Computed values

LDA gives TiZrS4 (P-3m1) a Hill shear modulus of 35.16 GPa, a Hill-averaged Young's modulus of 84.16 GPa, an elastic stiffness coefficient c11 of 148.5 GPa, an elastic stiffness coefficient c12 of 30.14 GPa, an elastic stiffness coefficient c13 of 10.29 GPa and an elastic stiffness coefficient c33 of 61.75 GPa.

r²SCAN gives Sc5In2N7 (C2/m) a shortest N–neighbor distance in the first coordination shell of 2.229 Å and a distance from N to its farthest first-shell neighbor of 2.333 Å.

LDA predicts that HfSiC2 (P63mc) (+1.5% biaxial strain in the (10-10) plane) has a calculated energy band gap of 0.94 eV.

PBE gives Si2CrMo2N5 (R3m) (remark: not the ground state) a N(E) within ~0.2 eV of EF of 0.516 states/eV per atom and a largest local magnetic moment (spin contribution) of 0.000 Bohr magnetons.

MACE-MPA-0 (machine-learned potential) gives LiPTeO6 (Imma) a Hill shear modulus of 93.58 GPa, a Hill-averaged Young's modulus of 227.8 GPa, a Poisson's ratio (Voigt–Reuss–Hill average) of 0.217, a longitudinal wave speed cL in a polycrystal of 8.005 km/s, a polycrystalline transverse sound velocity of 4.812 km/s and a Debye temperature from elastic constants of 693.3 K.

rSCAN predicts that HfSi3O8 (P2/m) (remark: doubtful: it includes the strain energy of another functional's geometry) has a ΔEf of -3.03 eV atom⁻¹.

PBE predicts that FeLuSi2 (Pnma) has a lattice parameter a of 7.399 Å, a cell length b of 6.201 Å and a cell length c of 5.299 Å.

PBE gives Mo2Ni (Fm-3m) a N(E) within ~0.2 eV of EF of 1.262 states/eV per atom.

TASK gives WSeTe (P63mc) (-1% [11-20] uniaxial strain) a mh* (harmonic average over directions) of 0.850 m0.

PBEsol predicts that Al5Ir (R-3c) (+1.6% equibiaxial strain in (0001)) has a (0001) out-of-plane strain of -1.780 %.

HSE06@PBE gives AlGaInP3 (P3m1) a calculated energy band gap of 1.62 eV.

PBE gives PbSnSTe (R3m) (at 2 GPa) (remark: doubtful: the gap is so narrow that the bands may be crossed or inverted) a calculated energy band gap of 0.13 eV.

PBE predicts that VAl (P4/mmm) has an elastic stiffness coefficient c44 of 121.0 GPa.

PBE gives Ni5Fe2Pt3 (P4/mmm) a calculated energy band gap of 0.00 eV.

PBEsol predicts that Pd4GeSi (C2/m) (-1.2% equibiaxial strain in (001)) has a N(E) within ~0.2 eV of EF of 0.364 states/eV per atom, an energy relative to the unstrained structure of 3.072 meV atom⁻¹ and a ⟨σ∥⟩ (tension positive) of -2.525 GPa.

rev-vdW-DF2 gives GaB2N3 (C2/m) a volume per atom of 10.6 Å³/atom.